Compound; Symmetry; Method; Result
HfPd9V2; I4/mmm, no. 139; r2SCAN; "electrons per atom (filled shells, Hf 5d) 2.7; band centre from the Fermi level (filled shells, Hf 5d) -3.11 eV; electrons per atom (filled shells, V 3d) 3.6; band centre from the Fermi level (filled shells, V 3d) -1.93 eV; electrons per atom (filled shells, Pd 4d) 9.3; band centre from the Fermi level (filled shells, Pd 4d) -3.10 eV"
Fe3Li2O8Sb; P63mc, no. 186; r2SCAN+U; "electrons per atom (filled shells, O 2p) 5.2; band centre from the valence band top (filled shells, O 2p) -3.03 eV"
Au6CaGa3; P1, no. 1; r2SCAN; "electrons per atom (filled shells, Au 5d) 9.7; band centre from the Fermi level (filled shells, Au 5d) -4.78 eV; electrons per atom (filled shells, Ga 4s) 1.4; band centre from the Fermi level (filled shells, Ga 4s) -6.57 eV; electrons per atom (filled shells, Ga 4p) 2.4; band centre from the Fermi level (filled shells, Ga 4p) -3.68 eV"
lead zirconate (PbZrO3); Pba2, no. 32; r2SCAN; "electrons per atom (filled shells, Pb 6s) 1.8; band centre from the valence band top (filled shells, Pb 6s) -5.46 eV; electrons per atom (filled shells, Pb 6p) 0.9; band centre from the valence band top (filled shells, Pb 6p) -2.69 eV; electrons per atom (filled shells, Zr 4d) 1.8; band centre from the valence band top (filled shells, Zr 4d) -3.14 eV"
GeSe2Sr; Pmn21, no. 31; r2SCAN+rVV10; "electrons per atom (filled shells, Ge 4s) 1.9; band centre from the valence band top (filled shells, Ge 4s) -6.60 eV; electrons per atom (filled shells, Ge 4p) 1.9; electrons per atom (filled shells, Se 4p) 4.9; band centre from the valence band top (filled shells, Se 4p) -2.00 eV"
C12H8CdI2N2; C2/c, no. 15; r2SCAN+rVV10; "electrons per atom (filled shells, N 2p) 3.6; band centre from the valence band top (filled shells, N 2p) -4.67 eV; electrons per atom (filled shells, H 1s) 0.7; band centre from the valence band top (filled shells, H 1s) -6.14 eV; electrons per atom (filled shells, Cd 4d) 10; band centre from the valence band top (filled shells, Cd 4d) -7.17 eV"
La2Ni3RuSn4; P-4m2, no. 115; r2SCAN; "electrons per atom (filled shells, La 5d) 2.2; band centre from the Fermi level (filled shells, La 5d) -2.44 eV; electrons per atom (filled shells, La 4f) 0.2; band centre from the Fermi level (filled shells, La 4f) -1.61 eV; electrons per atom (filled shells, Ni 3d) 8.9; band centre from the Fermi level (filled shells, Ni 3d) -1.83 eV"
lead bromide iodide (PbIBr); Pnma, no. 62; r2SCAN+rVV10; "electrons per atom (filled shells, Pb 6s) 2.0; band centre from the valence band top (filled shells, Pb 6s) -6.88 eV; electrons per atom (filled shells, Pb 6p) 1.5; electrons per atom (filled shells, I 5p) 5.3; band centre from the valence band top (filled shells, I 5p) -1.19 eV; electrons per atom (filled shells, Br 4p) 5.4"
AlNiRhZr; F-43m, no. 216; r2SCAN; "electrons per atom (filled shells, Zr 4d) 3.1; band centre from the Fermi level (filled shells, Zr 4d) -3.01 eV; electrons per atom (filled shells, Ni 3d) 8.8; band centre from the Fermi level (filled shells, Ni 3d) -2.36 eV; electrons per atom (filled shells, Rh 4d) 8.3; band centre from the Fermi level (filled shells, Rh 4d) -3.16 eV"
CoGe2Lu; Cmcm, no. 63; r2SCAN; "electrons per atom (filled shells, Lu 5d) 2.2; band centre from the Fermi level (filled shells, Lu 5d) -3.21 eV; electrons per atom (filled shells, Lu 4f) 14; band centre from the Fermi level (filled shells, Lu 4f) -5.32 eV; electrons per atom (filled shells, Co 3d) 8.1; band centre from the Fermi level (filled shells, Co 3d) -1.71 eV"
O6PdRhSr2; C2/m, no. 12; r2SCAN; "electrons per atom (filled shells, Pd 4d) 8.4; band centre from the Fermi level (filled shells, Pd 4d) -2.68 eV; electrons per atom (filled shells, Rh 4d) 6.6; band centre from the Fermi level (filled shells, Rh 4d) -4.72 eV; electrons per atom (filled shells, O 2p) 5.0; band centre from the Fermi level (filled shells, O 2p) -3.01 eV"
AlFeNi4; C2/m, no. 12; r2SCAN; "electrons per atom (filled shells, Fe 3d) 6.6; band centre from the Fermi level (filled shells, Fe 3d) -3.33 eV; electrons per atom (filled shells, Ni 3d) 8.9; band centre from the Fermi level (filled shells, Ni 3d) -2.01 eV; electrons per atom (filled shells, Al 3p) 2.6; band centre from the Fermi level (filled shells, Al 3p) -4.31 eV"
Ba3Ga2SnSi; Imm2; r2SCAN; "electrons per atom (filled shells, Ba 5p) 6.0; band centre from the Fermi level (filled shells, Ba 5p) -14.01 eV; electrons per atom (filled shells, Ga 4s) 1.2; band centre from the Fermi level (filled shells, Ga 4s) -6.54 eV; electrons per atom (filled shells, Ga 4p) 2.6; band centre from the Fermi level (filled shells, Ga 4p) -2.58 eV"
Ca3GeAs4; Pnma; r2SCAN+rVV10; "electrons per atom (filled shells, Ge 4s) 1.3; band centre from the valence band top (filled shells, Ge 4s) -9.67 eV; electrons per atom (filled shells, Ge 4p) 2.6; electrons per atom (filled shells, As 4s) 1.7; band centre from the valence band top (filled shells, As 4s) -10.41 eV; electrons per atom (filled shells, As 4p) 4.2"
V8W3Zr; P3m1, no. 156; r2SCAN; "electrons per atom (filled shells, Zr 4d) 3.2; band centre from the Fermi level (filled shells, Zr 4d) -1.69 eV; electrons per atom (filled shells, V 3d) 4.0; band centre from the Fermi level (filled shells, V 3d) -1.59 eV; electrons per atom (filled shells, W 5d) 5.0; band centre from the Fermi level (filled shells, W 5d) -2.10 eV"
N2Sc7Sn3; I4/mmm, no. 139; r2SCAN; "electrons per atom (filled shells, Sc 3d) 1.8; band centre from the Fermi level (filled shells, Sc 3d) -2.51 eV; electrons per atom (filled shells, Sn 5s) 1.4; band centre from the Fermi level (filled shells, Sn 5s) -8.09 eV; electrons per atom (filled shells, Sn 5p) 3.4; band centre from the Fermi level (filled shells, Sn 5p) -2.61 eV"